Task: estimate the r2SCAN result for Pd2SeI2 [I41/amd].
Answer: density 5.21 g/cm³, energy above competing phases 32 meV/atom and cohesive energy 2.95 eV/atom

Q: What does G0W0@r²SCAN give for barium zinc oxysulfide (BaZnOS) [Cmcm] (start: r²SCAN)?
A: The least direct gap by G0W0 from r2SCAN is 4.16 eV and the excess of the least direct gap over the band gap by G0W0 from r2SCAN is 0.28 eV.

Q: What does r²SCAN+U give for Fe2O(AsO4) [C2/c]?
A: The largest altermagnetic splitting is 0.36 eV and the mean altermagnetic splitting is 0.090 eV.

Q: What does r²SCAN+U+rVV10 give for CoNbBr6 [P1]?
A: The formation energy is -0.84 eV/atom.

Q: What does DD-r²SCANH give for LiSiBO4 [C2221]?
A: The excess of the least direct gap over the band gap by DD-r2SCANH is 0.00 eV.

Task: estimate the HSE06 result for Hg2NBr [P63/mmc].
Answer: calculated band gap 1.45 eV

Task: estimate the r²SCAN+rVV10 result for KTh2SbSe3 [Cc].
Answer: calculated band gap 0.87 eV

Q: What does G0W0@r²SCAN give for Ca2WPN5 [Pmc21]?
A: The calculated excess of the least direct gap over the band gap by G0W0, before the exciton is 0.04 eV.